Simulation summary

Formula & Space group & Case & Functional & Remark & Result \\
\hline
intermetallic CuSn & P4/mmm, No. 123 & - & PBEsol+D3(BJ) & - & mean density of states in a window of roughly ±0.2 eV centred on E$_{F}$ 0.363 states/eV per atom \\
ScNbPS$_{2}$ & R3m, No. 160 & - & PBE+D3(BJ) & - & mean density of states in a window of roughly ±0.2 eV centred on E$_{F}$ 0.452 states/eV per atom \\
tungsten vanadium nitride (WVN$_{2}$) & P3m1, No. 156 & - & GGA-PBE & - & mean density of states in a window of roughly ±0.2 eV centred on E$_{F}$ 0.707 states/eV per atom; mean carrier speed at the Fermi energy 2.290 10⁵ m/s \\
intermetallic YNbCoAu & Amm2, No. 38 & under 6 GPa pressure & SCAN & - & mean density of states in a window of roughly ±0.2 eV centred on E$_{F}$ 0.432 states/eV per atom; mean carrier speed at the Fermi energy 3.954 10⁵ m/s \\
intermetallic Ti$_{2}$NiCu & P2$_{1}$/m, No. 11 & +1.5% uniaxial strain parallel to [001] & LDA & - & mean density of states in a window of roughly ±0.2 eV centred on E$_{F}$ 0.662 states/eV per atom; strain energy 1.635 meV per atom; applied uniaxial stress (σ > 0 for tension) 2.616 GPa \\
Hf1 Ni2 Sb2 Sr1 & R3m & uniaxial strain ε = -2% along [1$\bar{1}$00] & GGA-PBEsol & - & mean density of states in a window of roughly ±0.2 eV centred on E$_{F}$ 0.257 states/eV per atom; strain energy 3.475 meV per atom; applied uniaxial stress (σ > 0 for tension) -2.451 GPa \\
BiTaS$_{2}$Se$_{2}$ & Cm, No. 8 & -3% uniaxial strain parallel to [010] & GGA-PBE & - & mean density of states in a window of roughly ±0.2 eV centred on E$_{F}$ 0.312 states/eV per atom \\
sodium zinc germanide (Na$_{6}$ZnGe$_{2}$) & C2/m, No. 12 & using the Na$_{6}$ZnSn$_{2}$ cell parameters & r²SCAN & - & mean density of states in a window of roughly ±0.2 eV centred on E$_{F}$ 0.050 states/eV per atom \\
rock-salt InSb & Fm-3m & - & PW91 & - & mean density of states in a window of roughly ±0.2 eV centred on E$_{F}$ 0.670 states/eV per atom; mean carrier speed at the Fermi energy 9.571 10⁵ m/s \\
hexagonal TaB$_{2}$ & - & biaxially strained by +1.5% in the (0001) plane, cell otherwise fixed & LDA & - & mean density of states in a window of roughly ±0.2 eV centred on E$_{F}$ 0.315 states/eV per atom; mean carrier speed at the Fermi energy 8.994 10⁵ m/s; strain energy 9.603 meV per atom; average in-plane stress (tensile positive) 11.21 GPa \\
intermetallic WMoRu$_{2}$Co$_{4}$ & Amm2, No. 38 & under biaxial strain of +3% in the (001) plane & WC & - & mean density of states in a window of roughly ±0.2 eV centred on E$_{F}$ 0.887 states/eV per atom \\
dhcp Au & - & -1.5% uniaxial strain parallel to [0001] & PW91 & doubtful: the k-mesh, or the interpolation on it, may be too coarse & mean density of states in a window of roughly ±0.2 eV centred on E$_{F}$ 0.292 states/eV per atom \\